Simulation summary

At the PBEsol on HSE06 geometries level, the zinc–copper complex (Zn_Si–Cuᵢ) in diamond cubic silicon (charge +1, spin 1, about C3v symmetry, nucleus: Cu with 1 Zn at 2.34 Å and 6 Si at 2.55 to 2.58 Å, part of the defect, 2.58 Å from the atom with the most spin) (remark: transition-metal guests' couplings missed their lab check; the ground state is unsure; probably depends on the cell's size; much of the isotropic part may be the PAW potential's error; the orbital term is left out, and may be large) shows an isotropic ⁶³Cu hyperfine coupling a of -30.2 MHz.

At the PBEsol on HSE06 geometries level, substitutional copper (Cu_C) in cubic carbon (#227) (charge -2, spin 1/2, about Cs symmetry, nucleus: Cu with 6 C at 1.78 to 2.49 Å, part of the defect and with the most spin) (remark: transition-metal guests' couplings missed their lab check; much of the isotropic part may be the PAW potential's error; the orbital term is left out, and may be large) shows an isotropic ⁶³Cu hyperfine coupling a of -16.6 MHz.

According to DD-PBE0 on HSE06 geometries, Cu on Zn's site in wurtzite ZnO (P63mc) (charge +1, spin 1, about C1 symmetry, nucleus: Cu with 4 O at 1.88 to 1.91 Å, part of the defect and with the most spin) (remark: transition-metal guests' couplings missed their lab check; much of the isotropic part may be the PAW potential's error; the orbital term is left out, and may be large) has an isotropic ⁶³Cu hyperfine coupling a of -275 MHz.

According to HSE, C on Si's site next to interstitial Cu in alpha-quartz SiO2 (P3221) (charge +2, spin 1/2, about C1 symmetry, nucleus: Cu with 3 O at 1.80 to 2.14 Å and 1 Si at 2.61 Å, part of the defect and with the most spin) (remark: transition-metal guests' couplings missed their lab check; much of the isotropic part may be the PAW potential's error; the orbital term is left out, and may be large) has an isotropic ⁶³Cu hyperfine coupling a of 520 MHz.